Simulation summary

According to LC-ωPBE, near-interface trivalent silicon (two Si back bonds, one O back bond), HfSiO4 on Si(001) (0.7 Å into the Si from interface 1, the upper (001) face of Si against HfSiO4, total charge 0, reaction: Si• + HF → Si-F + H) (remark: one path at one site in one model; the released atom ends up bonded, not free; not checked against measurements) has an Ea (forward) of 1.38 eV, a reverse barrier of 2.26 eV and an EFS − EIS of -0.88 eV.

At the DFT (r2SCAN) level, a •Si≡C_3 centre near the polar-face 4H-SiC/SiO2 interface (0.8 Å into the 4H-SiC from interface 1, the Si face, (0001), of 4H-SiC against SiO2, total charge 0, reaction: Si-F → bare Si + F in a nearby bond) (remark: one path at one site in one model; the bonds that change differ from those named; not checked against measurements) shows an Ea (forward) of 1.89 eV, a reverse barrier of 0.32 eV and an EFS − EIS of 1.56 eV.